Relaxed structures from a DFT study of these cases:
- a Si vacancy with added H near the interface of nitrided SiO2 on 4H-SiC(11-20)
- a Si vacancy near the interface of nitrided SiO2 on 4H-SiC(11-20)

They can include metastable forms and reference structures, such as a clean host or a free molecule. Learned potentials proposed many of the starting structures, and made any amorphous part.

A periodic cell (C68H5N12O60Si106, charge +3), relaxed in r2SCAN:
251
Lattice="10.6618 0 0 0 10.0772 0 0.2082 1.0451 27.3764" pbc="T T T"
Si 2.636 0.181 0.586
C 2.728 2.141 0.56
Si 0.954 2.893 0.623
Si 8.02 0.414 0.709
Si 9.951 5.397 0.666
Si 6.199 7.829 0.705
C 6.305 9.702 0.704
Si 6.273 2.867 0.775
Si 4.589 5.299 0.768
Si 0.935 7.853 0.764
N 7.855 2.163 0.915
N 6.212 4.618 0.903
N 0.875 4.654 0.856
N 4.627 7.049 0.914
N 10.01 7.146 0.906
N 1.007 9.616 0.856
C 0.044 2.14 2.134
C 8.935 4.681 2.125
C 3.619 9.671 2.133
Si 0.074 0.253 2.161
Si 5.375 0.277 2.193
C 5.349 2.159 2.25
Si 3.584 2.756 2.19
Si 8.916 2.791 2.166
C 3.583 4.654 2.221
Si 1.82 5.286 2.193
Si 7.167 5.299 2.191
C 1.873 7.166 2.226
C 7.203 7.185 2.164
Si 3.644 7.766 2.201
Si 8.978 7.812 2.174
C 8.962 9.713 2.158
Si 2.718 0.231 3.698
Si 8.07 0.262 3.723
C 2.695 2.13 3.731
Si 0.92 2.765 3.709
Si 4.493 5.287 3.75
Si 9.822 5.296 3.714
Si 0.955 7.806 3.747
Si 6.296 7.809 3.731
C 0.938 9.698 3.747
C 6.288 9.702 3.74
C 8.065 2.163 3.755
Si 6.274 2.78 3.753
C 0.933 4.657 3.752
C 6.284 4.673 3.766
C 4.516 7.187 3.773
C 9.828 7.196 3.759
Si 0.057 0.253 5.271
Si 5.389 0.253 5.261
C 0.05 2.145 5.282
C 5.381 2.146 5.298
Si 3.599 2.765 5.261
Si 8.941 2.776 5.276
C 3.602 4.652 5.295
C 8.938 4.664 5.28
Si 1.825 5.285 5.273
Si 7.165 5.295 5.281
C 1.838 7.183 5.299
C 7.172 7.189 5.298
Si 3.617 7.807 5.281
Si 8.947 7.812 5.282
C 3.613 9.697 5.275
C 8.943 9.7 5.288
C 2.715 2.144 6.829
C 8.047 2.148 6.838
Si 0.939 2.772 6.803
Si 6.273 2.777 6.809
C 0.939 4.657 6.831
C 6.273 4.663 6.838
Si 4.494 5.288 6.812
Si 9.829 5.293 6.805
C 4.5 7.184 6.84
C 9.831 7.187 6.84
Si 0.945 7.806 6.814
Si 6.277 7.801 6.822
C 0.942 9.696 6.84
C 6.281 9.692 6.834
Si 2.711 10.331 6.795
Si 8.058 10.334 6.81
Si 3.597 2.778 8.35
Si 8.941 2.775 8.349
Si 1.825 5.288 8.349
Si 5.365 10.339 8.311
C 5.377 2.146 8.371
C 10.712 2.144 8.37
C 3.603 4.659 8.368
C 8.939 4.657 8.368
Si 7.168 5.29 8.351
C 1.831 7.184 8.368
C 7.173 7.185 8.396
Si 3.606 7.801 8.353
Si 8.947 7.804 8.362
C 3.601 9.698 8.375
C 8.939 9.696 8.384
Si 10.713 10.333 8.357
C 2.706 2.147 9.927
C 8.041 2.149 9.923
Si 0.923 2.774 9.894
Si 6.28 2.793 9.865
C 0.939 4.658 9.911
C 6.272 4.662 9.906
Si 4.494 5.288 9.881
Si 9.824 5.279 9.893
C 4.511 7.185 9.9
C 9.826 7.177 9.924
Si 0.962 7.789 9.899
Si 6.275 7.778 9.923
C 0.934 9.684 9.944
C 6.288 9.682 9.931
Si 2.693 10.338 9.879
Si 8.057 10.345 9.891
Si 5.225 10.455 11.158
C 5.367 2.164 11.443
Si 8.927 2.773 11.438
C 3.624 4.681 11.442
Si 1.833 5.285 11.431
Si 7.146 5.261 11.443
C 1.89 7.193 11.429
C 10.7 2.14 11.458
Si 3.553 2.808 11.46
C 8.926 4.649 11.462
C 7.111 7.173 11.544
Si 3.696 7.782 11.451
Si 8.956 7.765 11.461
C 3.619 9.697 11.501
C 8.909 9.676 11.459
Si 0.093 10.327 11.491
C 6.394 7.565 12.897
Si 0.878 2.752 13.022
Si 6.249 2.761 12.991
C 0.94 4.649 12.993
C 6.267 4.613 13.002
Si 4.517 5.299 12.985
Si 9.851 5.287 12.973
C 4.797 7.191 12.991
C 9.925 7.18 12.977
Si 1.047 7.808 12.975
H 6.403 8.695 12.951
Si 2.704 10.379 13.027
Si 8.397 10.412 13.03
C 8.006 2.116 13.077
C 2.66 2.178 13.052
C 0.969 9.697 13.1
N 7.246 7.115 14.074
N 2.152 7.145 14.183
N 10.565 2.004 14.337
N 5.193 2.226 14.313
N 3.496 4.691 14.313
Si 1.887 5.439 14.417
Si 7.213 5.367 14.434
Si 8.875 7.796 14.379
N 9.04 9.581 14.367
Si 3.57 2.976 14.477
C 8.986 4.676 14.545
Si 3.755 7.798 14.457
C 3.626 9.697 14.523
Si 8.999 2.791 14.604
Si 10.666 10.338 14.631
Si 5.081 0.641 14.82
H 2.987 9.869 15.41
O 6.395 10.077 15.422
O 0.888 5.297 15.708
O 9.461 7.111 15.74
O 6.439 4.952 15.775
H 8.411 2.276 15.855
Si 9.931 5.53 15.944
O 4.304 7.312 15.881
O 3.139 2.527 15.984
O 0.52 9.879 16.099
O 4.172 4.672 17.118
Si 6.525 9.984 17.089
Si 5.759 5.033 17.233
Si 3.346 3.321 17.44
O 9.525 5.045 17.412
Si 4.712 7.583 17.431
O 5.246 9.115 17.516
O 7.91 9.352 17.5
O 6.422 1.424 17.556
O 5.895 6.542 17.777
Si 0.603 9.97 17.763
O 0.417 1.446 18.105
O 1.91 3.575 18.077
O 6.448 3.95 18.189
O 2.047 9.467 18.264
O 4.261 2.443 18.442
O 3.466 7.353 18.406
Si 5.874 2.507 18.635
O 10.155 9.104 18.561
Si 0.957 2.655 19.033
Si 9.875 5.013 19.01
Si 8.596 9.242 18.989
O 0.438 6.038 19.293
Si 2.807 8.503 19.347
O 10.321 3.52 19.428
O 7.905 7.978 19.699
O 8.614 5.471 19.912
O 8.309 10.548 19.896
O 4.046 9.259 20.038
O 6.353 2.22 20.113
O 1.841 2.142 20.264
O 1.812 7.901 20.459
Si 0.669 6.793 20.724
Si 8.433 6.862 20.756
Si 7.259 1.16 20.945
O 9.904 7.428 21.177
Si 4.614 9.757 21.477
O 6.204 10.113 21.456
Si 2.387 1.813 21.747
O 3.788 1.026 21.773
O 1.04 5.72 21.873
O 7.462 6.655 22.011
O 8.091 1.973 22.061
O 1.217 0.945 22.46
O 4.319 8.583 22.539
O 2.687 3.147 22.612
O 9.713 4.11 22.616
O 7.031 4.228 22.884
Si 8.35 3.282 23.005
Si 0.201 5.154 23.15
Si 6.85 5.797 23.272
O 5.314 6.298 23.543
Si 4.951 7.872 23.848
O 10.195 6.364 23.957
O 6.402 8.523 24.063
Si 1.038 10.836 24.061
Si 2.34 3.386 24.178
O 1.237 4.547 24.218
O 10.146 10.723 24.42
O 8.587 2.783 24.533
O 1.917 9.58 24.527
O 7.707 5.975 24.645
O 1.663 2.058 24.804
O 8.9 8.256 25.046
O 7.571 10.522 25.016
O 3.621 3.741 25.081
Si 9.11 6.657 25.097
O 4.018 8.213 25.141
Si 8.904 1.337 25.174
Si 7.446 8.933 25.196
Si 2.86 9.166 25.767
Si 4.053 4.001 26.606
O 9.543 6.125 26.572
O 6.926 8.402 26.632
O 3.4 10.488 26.62
O 9.177 1.339 26.769
O 5.603 3.481 26.834
H 0.409 3.622 26.774
O 4.115 5.628 26.844
O 1.898 8.368 26.805
H 5.97 11.092 27.19

A periodic cell (C68H5N12O60Si106, charge +2, net moment 1 μB), relaxed in r2SCAN:
251
Lattice="10.6618 0 0 0 10.0772 0 0.2082 1.0451 27.3764" pbc="T T T"
Si 2.639 0.179 0.598
C 2.729 2.14 0.566
Si 0.954 2.891 0.634
Si 8.021 0.414 0.72
Si 9.952 5.396 0.674
Si 6.202 7.826 0.716
C 6.308 9.699 0.713
Si 6.272 2.864 0.785
Si 4.591 5.296 0.777
Si 0.938 7.851 0.774
N 7.857 2.162 0.92
N 6.214 4.616 0.908
N 0.877 4.653 0.859
N 4.628 7.048 0.919
N 10.012 7.145 0.91
N 1.009 9.614 0.862
C 0.046 2.138 2.14
C 8.938 4.679 2.13
C 3.622 9.669 2.14
Si 0.078 0.25 2.173
Si 5.38 0.274 2.208
Si 3.587 2.754 2.201
Si 8.917 2.789 2.176
C 3.585 4.651 2.226
Si 1.822 5.284 2.202
Si 7.168 5.296 2.201
C 1.876 7.164 2.232
C 7.206 7.183 2.171
Si 3.648 7.763 2.211
Si 8.981 7.81 2.184
C 8.965 9.712 2.163
C 5.352 2.157 2.256
Si 2.723 0.229 3.713
Si 8.073 0.259 3.736
C 2.699 2.128 3.737
Si 0.923 2.762 3.721
Si 9.825 5.294 3.724
Si 6.3 7.808 3.744
C 8.069 2.161 3.761
Si 6.277 2.777 3.765
C 0.937 4.655 3.757
C 6.288 4.671 3.772
Si 4.497 5.284 3.761
C 4.519 7.185 3.779
C 9.831 7.195 3.765
Si 0.959 7.804 3.758
C 0.942 9.697 3.754
C 6.29 9.7 3.752
Si 5.397 0.249 5.287
Si 0.063 0.25 5.286
C 0.055 2.143 5.287
C 5.386 2.143 5.304
Si 3.604 2.761 5.274
Si 8.944 2.772 5.288
C 3.608 4.65 5.3
C 8.943 4.662 5.285
Si 1.83 5.283 5.283
Si 7.168 5.293 5.293
C 1.843 7.181 5.304
C 7.176 7.188 5.308
Si 3.622 7.806 5.293
Si 8.951 7.811 5.294
C 3.618 9.695 5.283
C 8.947 9.699 5.295
C 2.721 2.142 6.833
C 8.053 2.146 6.842
Si 0.946 2.767 6.815
Si 6.277 2.77 6.824
C 0.946 4.655 6.835
C 6.279 4.661 6.843
Si 4.5 5.286 6.822
Si 9.835 5.29 6.814
C 4.505 7.182 6.846
C 9.836 7.185 6.846
Si 0.951 7.806 6.826
Si 6.281 7.807 6.84
C 0.95 9.695 6.847
Si 2.725 10.327 6.816
Si 8.059 10.33 6.825
C 6.282 9.694 6.858
C 5.385 2.141 8.372
C 10.72 2.143 8.373
Si 3.608 2.768 8.362
Si 8.946 2.768 8.361
C 3.611 4.655 8.371
C 8.946 4.656 8.37
Si 1.834 5.286 8.357
Si 7.173 5.291 8.361
C 1.836 7.182 8.374
C 7.176 7.188 8.411
Si 3.614 7.806 8.362
Si 8.95 7.807 8.37
C 3.61 9.696 8.383
C 8.947 9.695 8.386
Si 5.383 10.33 8.379
Si 10.724 10.329 8.375
C 2.717 2.143 9.926
C 8.049 2.143 9.922
Si 0.939 2.763 9.901
Si 6.276 2.774 9.878
C 0.948 4.654 9.911
C 6.28 4.656 9.902
Si 4.504 5.286 9.886
Si 9.835 5.279 9.894
C 4.519 7.182 9.903
C 9.826 7.177 9.931
Si 0.964 7.8 9.905
Si 6.278 7.8 9.941
Si 2.728 10.329 9.912
Si 8.056 10.332 9.902
C 0.945 9.69 9.952
C 6.285 9.693 9.981
C 5.382 2.184 11.424
Si 8.94 2.756 11.444
C 3.63 4.671 11.437
Si 7.164 5.246 11.427
Si 1.847 5.28 11.428
C 1.889 7.189 11.43
Si 3.696 7.803 11.441
C 10.714 2.135 11.458
Si 3.585 2.785 11.455
C 8.942 4.642 11.453
Si 8.949 7.791 11.459
C 3.627 9.7 11.488
C 8.906 9.686 11.468
Si 10.731 10.321 11.495
Si 5.369 10.4 11.454
C 7.117 7.165 11.569
C 6.337 7.453 12.836
C 8.028 2.143 13.048
C 2.682 2.156 13.047
Si 0.908 2.739 13.017
Si 6.257 2.775 12.962
C 0.954 4.641 12.991
C 6.28 4.625 12.995
Si 4.51 5.278 12.98
Si 9.866 5.273 12.957
C 4.809 7.183 12.966
C 9.911 7.168 12.977
Si 1.056 7.805 12.979
Si 2.711 10.351 13.015
Si 8.156 10.373 13.011
C 0.958 9.686 13.1
N 7.172 7.17 14.109
N 2.169 7.124 14.179
Si 5.387 10.521 14.234
N 10.586 2.017 14.336
N 5.257 2.182 14.272
N 3.522 4.645 14.309
N 9.003 9.602 14.335
Si 7.229 5.26 14.432
Si 1.919 5.408 14.411
Si 3.758 7.825 14.417
Si 8.954 7.859 14.374
C 3.737 9.687 14.414
Si 3.649 2.895 14.475
C 8.997 4.668 14.538
Si 9.009 2.765 14.561
Si 10.638 10.352 14.591
H 6.614 7.516 14.898
H 3.346 10.021 15.388
O 6.414 9.977 15.367
O 0.889 5.306 15.697
O 9.439 7.12 15.739
H 8.415 2.272 15.82
O 6.443 5.05 15.798
O 4.383 7.331 15.827
Si 9.937 5.533 15.928
O 3.135 2.541 15.98
O 0.461 9.883 16.076
Si 6.444 10.035 17.001
O 4.149 4.697 17.117
Si 5.723 5.078 17.249
Si 3.333 3.326 17.415
O 9.514 5.062 17.398
Si 4.677 7.639 17.401
O 6.402 1.476 17.486
O 5.178 9.171 17.504
O 7.807 9.372 17.492
Si 0.546 9.989 17.728
O 5.846 6.589 17.798
O 0.364 1.463 18.09
O 1.896 3.576 18.067
O 6.431 3.989 18.182
O 3.395 7.391 18.328
O 1.981 9.506 18.279
O 4.246 2.478 18.447
O 10.089 9.114 18.51
Si 5.862 2.527 18.591
Si 8.532 9.258 18.947
Si 0.932 2.663 19.01
Si 9.857 5.025 18.994
O 0.419 6.05 19.28
Si 2.764 8.521 19.314
O 10.303 3.536 19.419
O 7.874 7.99 19.691
O 8.598 5.487 19.898
O 8.293 10.555 19.885
O 4.022 9.235 20.021
O 6.349 2.232 20.07
O 1.799 2.15 20.259
O 1.795 7.903 20.445
Si 0.649 6.802 20.71
Si 8.415 6.88 20.739
Si 7.238 1.174 20.914
O 9.886 7.439 21.167
Si 4.593 9.757 21.448
O 6.178 10.13 21.428
O 3.759 1.022 21.738
Si 2.363 1.817 21.732
O 1.019 5.728 21.861
O 8.061 1.983 22.045
O 7.454 6.664 22.005
O 1.202 0.95 22.462
O 4.314 8.596 22.532
O 2.684 3.141 22.609
O 9.7 4.11 22.613
O 7.02 4.239 22.882
Si 8.333 3.284 22.994
Si 0.189 5.157 23.14
Si 6.845 5.809 23.267
O 5.308 6.311 23.537
Si 4.944 7.885 23.84
O 10.184 6.363 23.955
O 6.398 8.531 24.063
Si 1.028 10.844 24.063
Si 2.336 3.39 24.174
O 1.234 4.553 24.201
O 10.136 10.73 24.422
O 8.57 2.782 24.522
O 1.909 9.589 24.532
O 7.699 5.984 24.642
O 1.652 2.067 24.803
O 8.894 8.259 25.046
O 7.563 10.525 25.019
O 3.612 3.746 25.085
Si 9.104 6.66 25.101
O 4.011 8.224 25.133
Si 8.894 1.342 25.177
Si 7.439 8.935 25.201
Si 2.855 9.174 25.772
Si 4.051 4 26.613
O 9.542 6.129 26.573
O 6.921 8.403 26.635
O 3.398 10.494 26.622
O 9.17 1.345 26.769
O 5.602 3.481 26.838
H 0.414 3.622 26.781
O 4.117 5.628 26.849
O 1.897 8.372 26.807
H 5.971 11.091 27.202

A periodic cell (C68H5N12O60Si106, net moment 1 μB), relaxed in r2SCAN:
251
Lattice="10.6618 0 0 0 10.0772 0 0.2082 1.0451 27.3764" pbc="T T T"
Si 2.624 0.169 0.591
C 2.712 2.131 0.556
Si 0.936 2.881 0.628
Si 8.005 0.401 0.72
Si 9.937 5.386 0.675
Si 6.184 7.818 0.705
C 6.29 9.692 0.696
Si 6.257 2.854 0.777
N 0.863 4.643 0.844
Si 4.577 5.287 0.773
Si 0.924 7.841 0.761
N 0.994 9.605 0.842
N 7.842 2.151 0.902
N 6.2 4.607 0.892
N 4.611 7.039 0.902
N 9.998 7.137 0.891
C 0.029 2.128 2.125
C 8.921 4.668 2.117
C 7.191 7.173 2.145
C 3.606 9.659 2.123
Si 0.063 0.239 2.162
Si 5.363 0.265 2.194
C 5.335 2.148 2.24
Si 3.57 2.745 2.196
Si 8.899 2.778 2.169
C 3.57 4.642 2.214
Si 1.806 5.273 2.194
Si 7.152 5.285 2.192
C 1.861 7.154 2.21
Si 3.632 7.754 2.203
Si 8.966 7.8 2.172
C 8.95 9.701 2.151
Si 2.706 0.219 3.704
Si 8.056 0.249 3.728
C 2.681 2.118 3.721
C 8.051 2.151 3.744
Si 0.905 2.752 3.714
C 0.921 4.645 3.739
Si 9.808 5.283 3.719
C 9.816 7.184 3.741
Si 0.943 7.794 3.743
Si 6.284 7.799 3.726
C 0.925 9.687 3.731
C 6.272 9.692 3.722
Si 6.258 2.768 3.757
C 6.271 4.662 3.753
Si 4.481 5.274 3.756
C 4.503 7.176 3.762
Si 0.046 0.24 5.273
Si 5.38 0.24 5.266
C 5.368 2.135 5.283
C 10.698 2.133 5.267
Si 3.586 2.751 5.269
Si 8.925 2.762 5.283
C 3.59 4.641 5.285
C 8.925 4.652 5.266
Si 1.812 5.273 5.274
Si 7.149 5.284 5.284
C 1.826 7.17 5.274
C 7.159 7.178 5.269
Si 3.604 7.797 5.286
Si 8.934 7.801 5.277
C 3.6 9.685 5.26
C 8.931 9.69 5.272
C 2.704 2.132 6.816
C 8.034 2.138 6.823
Si 0.926 2.756 6.808
Si 6.257 2.762 6.819
C 0.927 4.644 6.811
C 6.26 4.65 6.821
Si 4.483 5.275 6.821
Si 9.814 5.28 6.81
C 4.488 7.172 6.828
C 9.818 7.175 6.813
Si 0.934 7.796 6.802
Si 6.263 7.8 6.807
C 0.933 9.685 6.817
C 6.262 9.688 6.806
Si 2.709 10.315 6.809
Si 8.04 10.321 6.813
C 10.698 2.132 8.348
C 8.922 4.647 8.35
Si 1.816 5.274 8.344
C 1.825 7.17 8.328
C 7.144 7.178 8.34
Si 8.919 7.798 8.346
Si 5.378 10.321 8.345
C 5.37 2.137 8.352
Si 3.594 2.758 8.359
Si 8.922 2.759 8.364
C 3.595 4.649 8.359
Si 7.148 5.284 8.355
Si 3.6 7.796 8.365
C 3.599 9.685 8.356
C 8.927 9.688 8.354
Si 10.702 10.319 8.357
Si 0.907 7.796 9.833
C 2.7 2.129 9.905
C 8.036 2.137 9.913
Si 0.92 2.747 9.89
Si 6.259 2.77 9.887
C 0.919 4.634 9.873
C 6.268 4.653 9.894
Si 4.493 5.272 9.899
Si 9.804 5.275 9.892
C 4.497 7.173 9.93
C 9.809 7.171 9.869
Si 6.277 7.807 9.89
C 0.932 9.684 9.905
C 6.267 9.693 9.878
Si 2.707 10.316 9.897
Si 8.049 10.319 9.905
C 1.788 7.169 11.324
C 10.706 2.124 11.436
C 5.37 2.175 11.422
Si 3.582 2.758 11.446
C 3.599 4.64 11.422
C 8.924 4.641 11.447
Si 1.815 5.254 11.388
Si 7.146 5.293 11.444
C 7.207 7.165 11.369
Si 3.535 7.814 11.409
Si 8.97 7.799 11.434
C 8.943 9.691 11.446
Si 5.384 10.341 11.396
Si 8.919 2.753 11.466
C 3.6 9.695 11.454
Si 10.715 10.307 11.466
H 6.736 7.524 12.295
C 0.942 4.617 12.95
Si 0.994 7.8 12.872
C 6.292 9.955 12.94
C 2.676 2.132 13.042
Si 0.897 2.707 13.004
Si 6.255 2.812 12.99
C 6.254 4.725 13.022
Si 4.441 5.233 13.006
Si 9.845 5.288 12.966
C 9.91 7.173 12.967
Si 2.717 10.338 13.007
Si 8.097 10.3 13.029
C 8.032 2.159 13.052
C 3.913 7.043 13.12
C 0.974 9.665 13.079
N 2.342 7.03 13.956
N 10.598 1.998 14.323
N 5.247 2.196 14.296
N 3.508 4.555 14.329
Si 1.945 5.301 14.352
N 9.029 9.594 14.358
Si 5.388 10.531 14.412
Si 3.648 2.835 14.494
Si 7.266 5.472 14.503
N 7.388 7.131 14.467
Si 8.905 7.808 14.482
C 3.68 9.771 14.529
Si 9.02 2.791 14.554
C 9.048 4.679 14.561
Si 10.606 10.323 14.572
Si 3.725 7.96 14.653
H 3.176 10.164 15.422
O 6.341 10.109 15.624
O 1.018 5.286 15.686
O 9.835 7.183 15.731
H 8.446 2.276 15.816
O 6.475 4.828 15.789
Si 10.047 5.564 15.895
O 3.153 2.485 16.022
O 4.144 7.383 16.074
O 0.49 9.889 16.079
O 4.195 4.664 17.135
Si 5.791 5.004 17.213
Si 6.48 10.01 17.197
Si 3.376 3.305 17.426
O 9.649 5.084 17.392
Si 4.744 7.583 17.573
O 7.893 9.371 17.573
Si 0.595 9.939 17.713
O 6.481 1.407 17.803
O 5.927 6.514 17.768
O 5.276 9.091 17.754
O 0.491 1.412 18.133
O 1.944 3.583 18.093
O 2.015 9.339 18.217
O 6.446 3.981 18.273
O 4.263 2.476 18.511
O 3.569 7.317 18.643
O 10.154 9.139 18.61
Si 5.87 2.55 18.733
Si 0.997 2.651 19.018
Si 9.938 5.021 18.978
Si 8.593 9.279 19.02
O 0.498 6.031 19.345
O 10.361 3.521 19.424
Si 2.781 8.515 19.392
O 7.925 8.01 19.766
O 8.666 5.481 19.882
O 8.304 10.569 19.973
O 3.904 9.431 20.097
O 6.334 2.316 20.247
O 1.867 2.154 20.283
O 1.798 7.933 20.539
Si 8.456 6.849 20.747
Si 0.688 6.791 20.767
Si 7.24 1.193 20.982
O 9.914 7.393 21.233
Si 4.572 9.823 21.511
O 6.166 10.147 21.478
Si 2.374 1.849 21.772
O 3.785 1.087 21.932
O 1.065 5.725 21.933
O 7.47 6.612 21.998
O 8.089 1.958 22.135
O 1.192 0.975 22.469
O 4.305 8.594 22.529
O 2.618 3.202 22.632
O 9.697 4.129 22.652
O 7.014 4.216 22.93
Si 8.343 3.283 23.042
Si 0.191 5.168 23.183
Si 6.846 5.797 23.268
O 5.309 6.31 23.53
Si 4.942 7.884 23.83
O 10.184 6.387 23.977
O 6.393 8.537 24.047
Si 1.024 10.843 24.064
Si 2.304 3.401 24.206
O 1.193 4.554 24.284
O 10.134 10.723 24.427
O 1.908 9.584 24.518
O 8.595 2.799 24.576
O 7.691 5.996 24.646
O 1.646 2.058 24.821
O 7.557 10.534 25.006
O 3.603 3.744 25.085
Si 9.092 6.671 25.111
O 4.007 8.218 25.125
O 8.882 8.271 25.054
Si 8.896 1.338 25.189
Si 7.425 8.945 25.192
Si 2.849 9.167 25.763
Si 4.037 3.994 26.617
O 9.519 6.124 26.575
O 6.89 8.406 26.613
O 3.389 10.486 26.609
O 9.166 1.313 26.777
O 5.589 3.474 26.826
H 0.399 3.613 26.772
O 4.103 5.622 26.84
O 1.882 8.365 26.786
H 5.96 11.083 27.181
